Computed values

compound & space group & method & computed VBM–CBM gap [eV] \\
\hline
monoclinic Ga$_{2}$AlSbAs$_{2}$ & #8 & PBEsol & 0.52 \\